First-principles data

Within r²SCAN+U shifted to the HSE06 gap, Be2MnCl6 (C2/c) is found to have an E_onset (direct absorption, α = 1/μm) of 6.10 eV, a calculated blueshift of the absorption onset from the bandgap of 0.13 eV, an E_onset (direct absorption, α = 10/μm) of 6.71 eV, a 589 nm absorption coefficient due to k-conserving transitions of 0.00 per μm and an ideal PCE at 0.5 μm absorber thickness (direct transitions only) of 0.0 %.
Within r2SCAN meta-GGA, Y3Co2Ga4 (#12) is found to have a bulk modulus B_0 of 83 GPa.
hafnium diarsenide (#129) was studied in r2SCAN meta-GGA, where its abs. cross section per particle volume (small sphere in water, 400–700 nm) equals 11 μm²/μm³ and its abs. cross section per particle volume (small sphere in water, 700–1350 nm) equals 5.4 μm²/μm³.
Ag2AuSn4 (#12) was studied in r2SCAN meta-GGA, where its Sn 5p orbital occupancy per atom equals 2.6 and its band center ε_5p − E_F of occupied Sn states equals -3.23 eV.
distrontium rhodate (#142) was studied in HSE06 hybrid DFT, where its maximum absolute local magnetic moment on Rh (atomic-sphere integration) equals 0.56 Bohr magnetons and its maximum absolute local magnetic moment on O (atomic-sphere integration) equals 0.11 Bohr magnetons.
ScRuRh2B (#123) was studied in r2SCAN meta-GGA, where its rigidity modulus equals 125 GPa, its elastic modulus equals 315 GPa, its Poisson ratio (ν) equals 0.26, its density equals 8.80 g/cm3, its modulus of hydrostatic compression equals 219 GPa and its universal anisotropic index equals 0.39.
Within r2SCAN meta-GGA, FrPdF5 (#74) is found to have a Bader partial charge averaged over Fr sites of 0.98 e, a Bader partial charge averaged over Pd sites of 1.91 e and a Bader partial charge averaged over F sites of -0.58 e.
Within r2SCAN meta-GGA, Ca3Ni6PtB2 (R-3m) (remark: metallic, and in good metals electrons carry most of the heat) is found to have a bulk-to-shear modulus ratio of 2.00, a longitudinal elastic wave velocity (v_l) of 5.42 km/s, a transverse wave speed c_T of 2.97 km/s, a Debye-averaged speed of sound of 3.31 km/s, a T_D of 413 K and a κ_ph,min of 1.1 W/(m·K).